First-principles data

rSCAN gives the (001) surface of NaAsS2 (C2/c) (11.0 Å film) an electron affinity of 3.9 eV.

HSE03 gives a tetragonal Ba₂AgSbO₆(1 0 0) slab (I4/m, no. 87) (film thickness 5.6 Å) an electron affinity of 4.9 eV.

PBEsol predicts that a monoclinic Fr₂Zn₂Te₃(0 1 0) slab (C2/m, no. 12) (film thickness 8.9 Å) (remark: doubtful: the cells may differ in a second way, such as a distortion that only some of them made, so their differences needn't come from the stated change) has an electron affinity of 2.7 eV.

PBE0@PBE predicts that a tetragonal ordered Ge₀.₅Si₀.₅O₂(0 0 1) slab (P4̄2₁m, no. 113) (film thickness 11.2 Å) has an electron affinity of 4.4 eV.